With BLYP, we obtain for orthorhombic Co4 Ni1 Pd1 Zr4 (Pmmm, #47) (1 + 1 superlattice) (remark: doubtful: it includes the strain energy of another functional's geometry) a ΔE$_f$ of -0.36 eV per atom. With r2SCAN, we obtain for hexagonal Ir3 Mn1 (P6$_3$/mmc, #194) (remark: not the ground state) a ΔE$_f$ of -0.18 eV per atom. With r2SCAN, we obtain for tetragonal Al2 Mg1 Se4 (P$\bar{4}$2m, #111) a ΔE$_f$ of -1.15 eV per atom. With vdW-DF-cx, we obtain for orthorhombic Ni3 Pt3 Ti4 (Amm2, #38) (1 + 1 superlattice) (remark: doubtful: it includes the strain energy of another functional's geometry) a ΔE$_f$ of -0.67 eV per atom. Calculations on hexagonal Ge1 Hf2 Ru2 Si1 (P$\bar{6}$m2, #187) (1 + 1 superlattice) with MACE-MPA-0 (machine-learned potential) yield a ΔE$_f$ of -0.62 eV per atom. With HSE06, we obtain for tetragonal As1 In4 P2 Sb1 (I$\bar{4}$, #82) a ΔE$_f$ of -0.29 eV per atom. With N12, we obtain for cubic Ga1 Nb1 O6 Sr2 (Fm$\bar{3}$m, #225) a ΔE$_f$ of -2.68 eV per atom. With revTPSS, we obtain for orthorhombic Mo1 Pt2 (Immm, #71) (remark: doubtful: it includes the strain energy of another functional's geometry) a ΔE$_f$ of -0.38 eV per atom. With r2SCAN, we obtain for VPdAu (Pmmm) (1 + 1 superlattice) a ΔE$_f$ of -0.16 eV per atom. Calculations on cubic Al1 In1 Rh2 (Fm$\bar{3}$m, #225) (1 + 1 superlattice) with PBEsol yield a ΔE$_f$ of -0.67 eV per atom. With PBEsol, we obtain for tetragonal Ag2 Cu2 Ga1 In1 Sc2 (P$\bar{4}$m2, #115) (3 + 3 superlattice) a ΔE$_f$ of -0.33 eV per atom. Calculations on tetragonal Al2 Co2 Ge1 Si1 (P4mm, #99) (1 + 1 superlattice) with PBEsol yield a ΔE$_f$ of -0.45 eV per atom. Calculations on trigonal Cs3 Rb3 Se5 Te1 (P31m, #157) (2 + 2 superlattice) with r2SCAN yield a ΔE$_f$ of -1.10 eV per atom. With AM05, we obtain for K2Rh2SeS3 (Cm) (remark: doubtful: it includes the strain energy of another functional's geometry) a ΔE$_f$ of -0.71 eV per atom. With r2SCAN, we obtain for trigonal Cs1 P2 Rb1 Zn2 (P$\bar{3}$m1, #164) a ΔE$_f$ of -0.54 eV per atom. With r2SCAN, we obtain for Ca2Sn4Se3S3 (P2/c) (2 + 2 superlattice) a ΔE$_f$ of -1.03 eV per atom.